r2SCAN meta-GGA gives an As vacancy near the interface of Al2O3 on As-terminated In0.5Ga0.5As(001) (1.1 Å into the In0.5Ga0.5As from interface 1, the upper As-terminated (001) face of In0.5Ga0.5As against Al2O3, at a site bonded to 1 Al + 1 Ga + 1 In) (remark: one site in one model; one charge is only metastable; not converged with the cell's size; a charge may be bound only by the small cell; the same calculation in HSE06 missed its lab check) a +1/0 trap level above the In$_{0.5}$Ga$_{0.5}$As valence band edge of 0.66 eV.